{"formula": "Zr₂PtSb₄", "sg": "No. 63", "xc": "PET-MAD, harmonic, on a structure that the potential relaxed and DFT didn't", "lowest zone-center optical phonon frequency (MLIP, imaginary shown as negative) [cm⁻¹]": 23, "highest Γ-point phonon frequency without LO-TO splitting (machine-learning potential) [cm⁻¹]": 217, "lowest phonon frequency at cell-doubling wavevectors from a machine-learning potential (negative if imaginary) [cm⁻¹]": -14, "wavenumber of the largest imaginary mode from a machine-learned force field (written as negative, 0 if absent) [cm⁻¹]": -14, "maximum phonon frequency (machine-learning potential) [cm⁻¹]": 218}
{"formula": "LiGdHfO₄", "sg": "No. 62", "xc": "PET-OMat, harmonic, on a structure that the potential relaxed and DFT didn't", "lowest zone-center optical phonon frequency (MLIP, imaginary shown as negative) [cm⁻¹]": 56, "highest Γ-point phonon frequency without LO-TO splitting (machine-learning potential) [cm⁻¹]": 669, "lowest phonon frequency at cell-doubling wavevectors from a machine-learning potential (negative if imaginary) [cm⁻¹]": 42, "wavenumber of the largest imaginary mode from a machine-learned force field (written as negative, 0 if absent) [cm⁻¹]": 0, "maximum phonon frequency (machine-learning potential) [cm⁻¹]": 708, "mean phonon frequency ⟨ω⟩ (MLIP) [cm⁻¹]": 333}
{"formula": "NdPd3H4", "sg": "P63/mmc", "xc": "PET-OMat, harmonic, on a structure that the potential relaxed and DFT didn't", "lowest zone-center optical phonon frequency (MLIP, imaginary shown as negative) [cm⁻¹]": 82, "highest Γ-point phonon frequency without LO-TO splitting (machine-learning potential) [cm⁻¹]": 1147, "lowest phonon frequency at cell-doubling wavevectors from a machine-learning potential (negative if imaginary) [cm⁻¹]": -24, "maximum phonon frequency (machine-learning potential) [cm⁻¹]": 1147}
{"formula": "GeV₂S₅", "sg": "No. 115", "xc": "PET-OMat, harmonic, on a structure that the potential relaxed and DFT didn't", "lowest zone-center optical phonon frequency (MLIP, imaginary shown as negative) [cm⁻¹]": 27, "highest Γ-point phonon frequency without LO-TO splitting (machine-learning potential) [cm⁻¹]": 467, "lowest phonon frequency at cell-doubling wavevectors from a machine-learning potential (negative if imaginary) [cm⁻¹]": 12, "wavenumber of the largest imaginary mode from a machine-learned force field (written as negative, 0 if absent) [cm⁻¹]": 0, "maximum phonon frequency (machine-learning potential) [cm⁻¹]": 467, "mean phonon frequency ⟨ω⟩ (MLIP) [cm⁻¹]": 237}
{"formula": "CdZn₄O₅", "sg": "No. 36", "xc": "PET-MAD, harmonic, on a structure that the potential relaxed and DFT didn't", "lowest zone-center optical phonon frequency (MLIP, imaginary shown as negative) [cm⁻¹]": 12, "highest Γ-point phonon frequency without LO-TO splitting (machine-learning potential) [cm⁻¹]": 584, "lowest phonon frequency at cell-doubling wavevectors from a machine-learning potential (negative if imaginary) [cm⁻¹]": 6, "wavenumber of the largest imaginary mode from a machine-learned force field (written as negative, 0 if absent) [cm⁻¹]": 0, "maximum phonon frequency (machine-learning potential) [cm⁻¹]": 584, "mean phonon frequency ⟨ω⟩ (MLIP) [cm⁻¹]": 302}
{"formula": "Zr₃CO₄", "sg": "No. 11", "xc": "PET-MAD, harmonic, on a structure that the potential relaxed and DFT didn't", "lowest zone-center optical phonon frequency (MLIP, imaginary shown as negative) [cm⁻¹]": 27, "highest Γ-point phonon frequency without LO-TO splitting (machine-learning potential) [cm⁻¹]": 714, "lowest phonon frequency at cell-doubling wavevectors from a machine-learning potential (negative if imaginary) [cm⁻¹]": 13, "wavenumber of the largest imaginary mode from a machine-learned force field (written as negative, 0 if absent) [cm⁻¹]": 0, "maximum phonon frequency (machine-learning potential) [cm⁻¹]": 716, "mean phonon frequency ⟨ω⟩ (MLIP) [cm⁻¹]": 369}
{"formula": "YBiSnO₆", "sg": "No. 150", "xc": "PET-MAD, harmonic, on a structure that the potential relaxed and DFT didn't", "lowest zone-center optical phonon frequency (MLIP, imaginary shown as negative) [cm⁻¹]": 89, "highest Γ-point phonon frequency without LO-TO splitting (machine-learning potential) [cm⁻¹]": 676, "lowest phonon frequency at cell-doubling wavevectors from a machine-learning potential (negative if imaginary) [cm⁻¹]": 56, "wavenumber of the largest imaginary mode from a machine-learned force field (written as negative, 0 if absent) [cm⁻¹]": 0, "maximum phonon frequency (machine-learning potential) [cm⁻¹]": 695, "mean phonon frequency ⟨ω⟩ (MLIP) [cm⁻¹]": 344}
{"formula": "Pt₂O₂(SeO₃)", "sg": "No. 63", "xc": "PET-MAD, harmonic, on a structure that the potential relaxed and DFT didn't", "lowest zone-center optical phonon frequency (MLIP, imaginary shown as negative) [cm⁻¹]": 73, "highest Γ-point phonon frequency without LO-TO splitting (machine-learning potential) [cm⁻¹]": 791, "lowest phonon frequency at cell-doubling wavevectors from a machine-learning potential (negative if imaginary) [cm⁻¹]": 24, "wavenumber of the largest imaginary mode from a machine-learned force field (written as negative, 0 if absent) [cm⁻¹]": 0, "maximum phonon frequency (machine-learning potential) [cm⁻¹]": 795, "mean phonon frequency ⟨ω⟩ (MLIP) [cm⁻¹]": 371}
{"formula": "SmPtGeBr₇", "sg": "No. 11", "xc": "PET-OMat, harmonic, on a structure that the potential relaxed and DFT didn't", "lowest zone-center optical phonon frequency (MLIP, imaginary shown as negative) [cm⁻¹]": -6, "highest Γ-point phonon frequency without LO-TO splitting (machine-learning potential) [cm⁻¹]": 307, "lowest phonon frequency at cell-doubling wavevectors from a machine-learning potential (negative if imaginary) [cm⁻¹]": -5, "maximum phonon frequency (machine-learning potential) [cm⁻¹]": 307}
{"formula": "AlB₈", "sg": "No. 2", "xc": "PET-MAD, harmonic, on a structure that the potential relaxed and DFT didn't", "lowest zone-center optical phonon frequency (MLIP, imaginary shown as negative) [cm⁻¹]": 66, "highest Γ-point phonon frequency without LO-TO splitting (machine-learning potential) [cm⁻¹]": 951, "lowest phonon frequency at cell-doubling wavevectors from a machine-learning potential (negative if imaginary) [cm⁻¹]": 59, "wavenumber of the largest imaginary mode from a machine-learned force field (written as negative, 0 if absent) [cm⁻¹]": 0, "maximum phonon frequency (machine-learning potential) [cm⁻¹]": 954, "mean phonon frequency ⟨ω⟩ (MLIP) [cm⁻¹]": 581}
{"formula": "Ti6Ge", "sg": "P-6m2", "xc": "PET-OMat, harmonic, on a structure that the potential relaxed and DFT didn't", "lowest zone-center optical phonon frequency (MLIP, imaginary shown as negative) [cm⁻¹]": 18, "highest Γ-point phonon frequency without LO-TO splitting (machine-learning potential) [cm⁻¹]": 305, "lowest phonon frequency at cell-doubling wavevectors from a machine-learning potential (negative if imaginary) [cm⁻¹]": 9, "wavenumber of the largest imaginary mode from a machine-learned force field (written as negative, 0 if absent) [cm⁻¹]": 0, "maximum phonon frequency (machine-learning potential) [cm⁻¹]": 305, "mean phonon frequency ⟨ω⟩ (MLIP) [cm⁻¹]": 185}
{"formula": "TaRh₃Ge₃", "sg": "No. 62", "xc": "PET-MAD, harmonic, on a structure that the potential relaxed and DFT didn't", "lowest zone-center optical phonon frequency (MLIP, imaginary shown as negative) [cm⁻¹]": 26, "highest Γ-point phonon frequency without LO-TO splitting (machine-learning potential) [cm⁻¹]": 287, "lowest phonon frequency at cell-doubling wavevectors from a machine-learning potential (negative if imaginary) [cm⁻¹]": 16, "wavenumber of the largest imaginary mode from a machine-learned force field (written as negative, 0 if absent) [cm⁻¹]": 0, "maximum phonon frequency (machine-learning potential) [cm⁻¹]": 287, "mean phonon frequency ⟨ω⟩ (MLIP) [cm⁻¹]": 161}
{"formula": "GaSi₅", "sg": "No. 164", "xc": "PET-MAD, harmonic, on a structure that the potential relaxed and DFT didn't", "lowest zone-center optical phonon frequency (MLIP, imaginary shown as negative) [cm⁻¹]": 13, "highest Γ-point phonon frequency without LO-TO splitting (machine-learning potential) [cm⁻¹]": 511, "lowest phonon frequency at cell-doubling wavevectors from a machine-learning potential (negative if imaginary) [cm⁻¹]": 7, "maximum phonon frequency (machine-learning potential) [cm⁻¹]": 511}
{"formula": "MgTa₂N₄", "sg": "No. 91", "xc": "PET-MAD, harmonic, on a structure that the potential relaxed and DFT didn't", "lowest zone-center optical phonon frequency (MLIP, imaginary shown as negative) [cm⁻¹]": 81, "highest Γ-point phonon frequency without LO-TO splitting (machine-learning potential) [cm⁻¹]": 928, "lowest phonon frequency at cell-doubling wavevectors from a machine-learning potential (negative if imaginary) [cm⁻¹]": 65, "wavenumber of the largest imaginary mode from a machine-learned force field (written as negative, 0 if absent) [cm⁻¹]": 0, "maximum phonon frequency (machine-learning potential) [cm⁻¹]": 935, "mean phonon frequency ⟨ω⟩ (MLIP) [cm⁻¹]": 392}
{"formula": "CuZr₂N₃", "sg": "No. 71", "xc": "PET-MAD, harmonic, on a structure that the potential relaxed and DFT didn't", "lowest zone-center optical phonon frequency (MLIP, imaginary shown as negative) [cm⁻¹]": 41, "highest Γ-point phonon frequency without LO-TO splitting (machine-learning potential) [cm⁻¹]": 673, "lowest phonon frequency at cell-doubling wavevectors from a machine-learning potential (negative if imaginary) [cm⁻¹]": -17, "wavenumber of the largest imaginary mode from a machine-learned force field (written as negative, 0 if absent) [cm⁻¹]": -46, "maximum phonon frequency (machine-learning potential) [cm⁻¹]": 778}
{"formula": "PtWSe3", "sg": "P312", "xc": "PET-MAD, harmonic, on a structure that the potential relaxed and DFT didn't", "lowest zone-center optical phonon frequency (MLIP, imaginary shown as negative) [cm⁻¹]": -1, "highest Γ-point phonon frequency without LO-TO splitting (machine-learning potential) [cm⁻¹]": 312, "lowest phonon frequency at cell-doubling wavevectors from a machine-learning potential (negative if imaginary) [cm⁻¹]": -1, "maximum phonon frequency (machine-learning potential) [cm⁻¹]": 312}
{"formula": "RuAl₂Si", "sg": "No. 194", "xc": "PET-MAD, harmonic, on a structure that the potential relaxed and DFT didn't", "lowest zone-center optical phonon frequency (MLIP, imaginary shown as negative) [cm⁻¹]": 116, "highest Γ-point phonon frequency without LO-TO splitting (machine-learning potential) [cm⁻¹]": 377, "lowest phonon frequency at cell-doubling wavevectors from a machine-learning potential (negative if imaginary) [cm⁻¹]": 75, "wavenumber of the largest imaginary mode from a machine-learned force field (written as negative, 0 if absent) [cm⁻¹]": 0, "maximum phonon frequency (machine-learning potential) [cm⁻¹]": 442, "mean phonon frequency ⟨ω⟩ (MLIP) [cm⁻¹]": 258}
{"formula": "Ir₂WO₇", "sg": "No. 4", "xc": "PET-OMat, harmonic, on a structure that the potential relaxed and DFT didn't", "lowest zone-center optical phonon frequency (MLIP, imaginary shown as negative) [cm⁻¹]": 25, "highest Γ-point phonon frequency without LO-TO splitting (machine-learning potential) [cm⁻¹]": 988, "lowest phonon frequency at cell-doubling wavevectors from a machine-learning potential (negative if imaginary) [cm⁻¹]": 11, "wavenumber of the largest imaginary mode from a machine-learned force field (written as negative, 0 if absent) [cm⁻¹]": 0, "maximum phonon frequency (machine-learning potential) [cm⁻¹]": 1017, "mean phonon frequency ⟨ω⟩ (MLIP) [cm⁻¹]": 399}
{"formula": "BaSnSb₂S₆", "sg": "No. 15", "xc": "PET-MAD, harmonic, on a structure that the potential relaxed and DFT didn't", "lowest zone-center optical phonon frequency (MLIP, imaginary shown as negative) [cm⁻¹]": 17, "highest Γ-point phonon frequency without LO-TO splitting (machine-learning potential) [cm⁻¹]": 364, "lowest phonon frequency at cell-doubling wavevectors from a machine-learning potential (negative if imaginary) [cm⁻¹]": 9, "wavenumber of the largest imaginary mode from a machine-learned force field (written as negative, 0 if absent) [cm⁻¹]": 0, "maximum phonon frequency (machine-learning potential) [cm⁻¹]": 364, "mean phonon frequency ⟨ω⟩ (MLIP) [cm⁻¹]": 175}
{"formula": "Ba2Al2Te5", "sg": "Pbca", "xc": "PET-MAD, harmonic, on a structure that the potential relaxed and DFT didn't", "lowest zone-center optical phonon frequency (MLIP, imaginary shown as negative) [cm⁻¹]": 30, "highest Γ-point phonon frequency without LO-TO splitting (machine-learning potential) [cm⁻¹]": 357, "lowest phonon frequency at cell-doubling wavevectors from a machine-learning potential (negative if imaginary) [cm⁻¹]": 30, "wavenumber of the largest imaginary mode from a machine-learned force field (written as negative, 0 if absent) [cm⁻¹]": 0, "maximum phonon frequency (machine-learning potential) [cm⁻¹]": 357, "mean phonon frequency ⟨ω⟩ (MLIP) [cm⁻¹]": 129}
{"formula": "SrAu4S3", "sg": "P21/m", "xc": "PET-MAD, harmonic, on a structure that the potential relaxed and DFT didn't", "lowest zone-center optical phonon frequency (MLIP, imaginary shown as negative) [cm⁻¹]": 5, "highest Γ-point phonon frequency without LO-TO splitting (machine-learning potential) [cm⁻¹]": 414, "lowest phonon frequency at cell-doubling wavevectors from a machine-learning potential (negative if imaginary) [cm⁻¹]": 3, "wavenumber of the largest imaginary mode from a machine-learned force field (written as negative, 0 if absent) [cm⁻¹]": 0, "maximum phonon frequency (machine-learning potential) [cm⁻¹]": 414, "mean phonon frequency ⟨ω⟩ (MLIP) [cm⁻¹]": 151}
{"formula": "Ba₂MoN₂", "sg": "No. 62", "xc": "PET-MAD, harmonic, on a structure that the potential relaxed and DFT didn't", "lowest zone-center optical phonon frequency (MLIP, imaginary shown as negative) [cm⁻¹]": 49, "highest Γ-point phonon frequency without LO-TO splitting (machine-learning potential) [cm⁻¹]": 753, "lowest phonon frequency at cell-doubling wavevectors from a machine-learning potential (negative if imaginary) [cm⁻¹]": 25, "wavenumber of the largest imaginary mode from a machine-learned force field (written as negative, 0 if absent) [cm⁻¹]": 0, "maximum phonon frequency (machine-learning potential) [cm⁻¹]": 753, "mean phonon frequency ⟨ω⟩ (MLIP) [cm⁻¹]": 222}
{"formula": "YBiIrSe₅", "sg": "No. 11", "xc": "PET-MAD, harmonic, on a structure that the potential relaxed and DFT didn't", "lowest zone-center optical phonon frequency (MLIP, imaginary shown as negative) [cm⁻¹]": 5, "highest Γ-point phonon frequency without LO-TO splitting (machine-learning potential) [cm⁻¹]": 271, "lowest phonon frequency at cell-doubling wavevectors from a machine-learning potential (negative if imaginary) [cm⁻¹]": 2, "wavenumber of the largest imaginary mode from a machine-learned force field (written as negative, 0 if absent) [cm⁻¹]": 0, "maximum phonon frequency (machine-learning potential) [cm⁻¹]": 271, "mean phonon frequency ⟨ω⟩ (MLIP) [cm⁻¹]": 135}
{"formula": "Sr₂Gd₂O₅", "sg": "No. 166", "xc": "PET-OMat, harmonic, on a structure that the potential relaxed and DFT didn't", "lowest zone-center optical phonon frequency (MLIP, imaginary shown as negative) [cm⁻¹]": 64, "highest Γ-point phonon frequency without LO-TO splitting (machine-learning potential) [cm⁻¹]": 489, "lowest phonon frequency at cell-doubling wavevectors from a machine-learning potential (negative if imaginary) [cm⁻¹]": 32, "wavenumber of the largest imaginary mode from a machine-learned force field (written as negative, 0 if absent) [cm⁻¹]": 0, "maximum phonon frequency (machine-learning potential) [cm⁻¹]": 561, "mean phonon frequency ⟨ω⟩ (MLIP) [cm⁻¹]": 243}
{"formula": "NiAlAsSe", "sg": "No. 156", "xc": "PET-MAD, harmonic, on a structure that the potential relaxed and DFT didn't", "lowest zone-center optical phonon frequency (MLIP, imaginary shown as negative) [cm⁻¹]": 11, "highest Γ-point phonon frequency without LO-TO splitting (machine-learning potential) [cm⁻¹]": 475, "lowest phonon frequency at cell-doubling wavevectors from a machine-learning potential (negative if imaginary) [cm⁻¹]": 5, "wavenumber of the largest imaginary mode from a machine-learned force field (written as negative, 0 if absent) [cm⁻¹]": 0, "maximum phonon frequency (machine-learning potential) [cm⁻¹]": 475, "mean phonon frequency ⟨ω⟩ (MLIP) [cm⁻¹]": 197}
{"formula": "TaGaC", "sg": "No. 40", "xc": "a learned potential, harmonic, on a structure that the potential relaxed and DFT didn't", "lowest zone-center optical phonon frequency (MLIP, imaginary shown as negative) [cm⁻¹]": -24, "highest Γ-point phonon frequency without LO-TO splitting (machine-learning potential) [cm⁻¹]": 668, "lowest phonon frequency at cell-doubling wavevectors from a machine-learning potential (negative if imaginary) [cm⁻¹]": -24, "wavenumber of the largest imaginary mode from a machine-learned force field (written as negative, 0 if absent) [cm⁻¹]": -24, "maximum phonon frequency (machine-learning potential) [cm⁻¹]": 713}
{"formula": "Ba₂SmMgN₃", "sg": "No. 12", "xc": "PET-OMat, harmonic, on a structure that the potential relaxed and DFT didn't", "lowest zone-center optical phonon frequency (MLIP, imaginary shown as negative) [cm⁻¹]": 23, "highest Γ-point phonon frequency without LO-TO splitting (machine-learning potential) [cm⁻¹]": 526, "lowest phonon frequency at cell-doubling wavevectors from a machine-learning potential (negative if imaginary) [cm⁻¹]": 11, "wavenumber of the largest imaginary mode from a machine-learned force field (written as negative, 0 if absent) [cm⁻¹]": 0, "maximum phonon frequency (machine-learning potential) [cm⁻¹]": 543, "mean phonon frequency ⟨ω⟩ (MLIP) [cm⁻¹]": 237}
{"formula": "Sn₄As₂Se", "sg": "No. 166", "xc": "PET-MAD, harmonic, on a structure that the potential relaxed and DFT didn't", "lowest zone-center optical phonon frequency (MLIP, imaginary shown as negative) [cm⁻¹]": 38, "highest Γ-point phonon frequency without LO-TO splitting (machine-learning potential) [cm⁻¹]": 172, "lowest phonon frequency at cell-doubling wavevectors from a machine-learning potential (negative if imaginary) [cm⁻¹]": 14, "wavenumber of the largest imaginary mode from a machine-learned force field (written as negative, 0 if absent) [cm⁻¹]": 0, "maximum phonon frequency (machine-learning potential) [cm⁻¹]": 173, "mean phonon frequency ⟨ω⟩ (MLIP) [cm⁻¹]": 95}
{"formula": "InWN3", "sg": "C2/m", "xc": "PET-MAD, harmonic, on a structure that the potential relaxed and DFT didn't", "lowest zone-center optical phonon frequency (MLIP, imaginary shown as negative) [cm⁻¹]": 68, "highest Γ-point phonon frequency without LO-TO splitting (machine-learning potential) [cm⁻¹]": 953, "lowest phonon frequency at cell-doubling wavevectors from a machine-learning potential (negative if imaginary) [cm⁻¹]": 51, "wavenumber of the largest imaginary mode from a machine-learned force field (written as negative, 0 if absent) [cm⁻¹]": 0, "maximum phonon frequency (machine-learning potential) [cm⁻¹]": 993, "mean phonon frequency ⟨ω⟩ (MLIP) [cm⁻¹]": 375}
{"formula": "Bi2O3", "sg": "P21/c", "xc": "a learned potential, harmonic, on a structure that the potential relaxed and DFT didn't", "lowest zone-center optical phonon frequency (MLIP, imaginary shown as negative) [cm⁻¹]": 32, "highest Γ-point phonon frequency without LO-TO splitting (machine-learning potential) [cm⁻¹]": 588, "lowest phonon frequency at cell-doubling wavevectors from a machine-learning potential (negative if imaginary) [cm⁻¹]": -52, "wavenumber of the largest imaginary mode from a machine-learned force field (written as negative, 0 if absent) [cm⁻¹]": -52, "maximum phonon frequency (machine-learning potential) [cm⁻¹]": 609}
{"formula": "Fe₂AlSn", "sg": "No. 164", "xc": "PET-OMat, harmonic, on a structure that the potential relaxed and DFT didn't", "lowest zone-center optical phonon frequency (MLIP, imaginary shown as negative) [cm⁻¹]": 10, "highest Γ-point phonon frequency without LO-TO splitting (machine-learning potential) [cm⁻¹]": 444, "lowest phonon frequency at cell-doubling wavevectors from a machine-learning potential (negative if imaginary) [cm⁻¹]": -37, "wavenumber of the largest imaginary mode from a machine-learned force field (written as negative, 0 if absent) [cm⁻¹]": -37, "maximum phonon frequency (machine-learning potential) [cm⁻¹]": 451}
{"formula": "RuSnSi₂As₅", "sg": "No. 29", "xc": "PET-MAD, harmonic, on a structure that the potential relaxed and DFT didn't", "lowest zone-center optical phonon frequency (MLIP, imaginary shown as negative) [cm⁻¹]": 21, "highest Γ-point phonon frequency without LO-TO splitting (machine-learning potential) [cm⁻¹]": 431, "lowest phonon frequency at cell-doubling wavevectors from a machine-learning potential (negative if imaginary) [cm⁻¹]": 10, "wavenumber of the largest imaginary mode from a machine-learned force field (written as negative, 0 if absent) [cm⁻¹]": 0, "maximum phonon frequency (machine-learning potential) [cm⁻¹]": 431, "mean phonon frequency ⟨ω⟩ (MLIP) [cm⁻¹]": 204}